We ran MACE-MPA-0 (machine-learned potential) on AgAu$_2$CoIn [P3m1, trigonal] (remark: without LO-TO splitting) and found that its highest zone-center phonon frequency is 187 cm⁻¹.

We ran DFT-PBEsol on LiTaPt2 [P4/mmm] (remark: without LO-TO splitting) and found that its highest zone-center phonon frequency is 472 cm⁻¹.

We ran WC on BaIn$_3$ [Pm$\bar{3}$m, cubic] (remark: without LO-TO splitting) and found that its highest zone-center phonon frequency is 121 cm⁻¹.

When CdSbI [P21/m] is calculated with rVV10 (remark: without LO-TO splitting), the highest zone-center phonon frequency is 174 cm⁻¹.

When Ag$_5$Ge [C2/m, monoclinic] is calculated with PET-MAD-S 1.6 (machine-learned potential) (remark: without LO-TO splitting), the highest zone-center phonon frequency is 157 cm⁻¹.

We ran PET-OMAD-S (machine-learned potential) on ordered ZnGe$_{0.5}$Si$_{0.5}$N$_2$ [I$\bar{4}$, tetragonal] (remark: without LO-TO splitting) and found that its highest zone-center phonon frequency is 812 cm⁻¹.

When CsLaSeTe [R3m, rhombohedral] is calculated with DFT-PBEsol (remark: without LO-TO splitting), the highest zone-center phonon frequency is 151 cm⁻¹.

When AgAlY [P6$_3$/mmc, hexagonal] is calculated with PET-OMat-S (machine-learned potential) (remark: without LO-TO splitting), the highest zone-center phonon frequency is 268 cm⁻¹.